Simulation summary

We ran DFT-r2SCAN on monoclinic Nb₆C₅ (C2/m) and found that its smallest principal value of the phonon-limited resistivity tensor at 300 K is 28.73 μΩ-cm.
When a (100)-oriented surface of B20 iron monosilicide (no spin) is calculated with DFT-PBEsol, the vacuum work function is 4.64 eV.
We ran AMSET without the carriers' screening of phonons (r²SCAN's bands fitted to HSE06's, with spin-orbit coupling) on MgAl2SiN4 (Pmn21) (temperature: 900, bands: hse06, carriers: holes, doping: 19) and found that its μp at 900 K from AMSET is 2 cm2/V·s, its μh (AMSET, 900 K, second-best axis) is 1 cm2/V·s, its POP share of the total hole scattering rate at 900 K (pure crystal) is 83 %, its polar optical phonon scattering rate of holes in the pure crystal at 900 K is 323.1 per ps, its hole mobility at p = 10¹⁹ cm⁻³ and 900 K (AMSET) is 1 cm2/V·s and its p-type conductivity at p = 10¹⁹ cm⁻³ and 900 K (AMSET) is 2 S/cm.
We ran DFT-HSE06 on MgTeO₄ (P2/c) and found that its calculated Eg^dir is 3.76 eV.
When stannite CdAg₂GeSe₄ (I4̄2m) is calculated with r²SCAN+rVV10, the calculated Eg is 0.28 eV.
We ran DFT-r2SCAN on CaAu2Al (Pnma) and found that its modulus of rigidity is 29 GPa and its Young's modulus is 78 GPa.
When FeSi-type RuSi (P213) (temperature: 300, mass of: Ru, mass: 39.2) is calculated with Boltzmann equation in the hybrid HSE06, with Ru's mass set to 39.2, the off-diagonal share of the phonon thermal conductivity at 300 K in an HSE06 BTE calculation with the mass of one atomic species changed is 0.76 %, the Γ_4ph/Γ_total of heat-carrying modes (300 K, BTE, HSE06, modified mass for one element) is 3.0 %, the Λ50% of κL accumulation (300 K, BTE, HSE06, one element's mass changed) is 53.7 nm, the lattice thermal conductivity along the a axis at 300 K from the Boltzmann transport equation using HSE06, with the mass of one element altered is 24.42 W m⁻¹ K⁻¹, the BTE-calculated LTC along the b axis at 300 K using the HSE06 hybrid functional with one element assigned a different mass is 24.42 W m⁻¹ K⁻¹ and the lattice thermal conductivity along the c axis at 300 K (BTE, HSE06) with the atomic mass of one element altered is 24.42 W m⁻¹ K⁻¹.
We ran r²SCAN+rVV10 on FeMn₃S₆ (R3̄) and found that its net spin moment is 0.70 μ_B/atom.
We ran DFT-r2SCAN on In₄ZnP₄S (R3m) and found that its D_calc is 4.58 g/cm3, its energy relative to competing phases is 37 meV per atom and its cohesive energy is 3.22 eV atom⁻¹.
We ran DFT-r2SCAN on Mg4VO5 (I4/m) and found that its average O 1s screening shift is 2.18 eV.
When AlSiO3 (P-31m) is calculated with r²SCAN0, the calculated Eg^dir is 8.37 eV and the D_calc is 3.24 g/cm3.
We ran LDA against the same mixture relaxed again on HgCaO₂ (R3̄m) (compare: mixture) and found that its ΔE_LDA vs. competing-phase mixture is -95 meV per atom.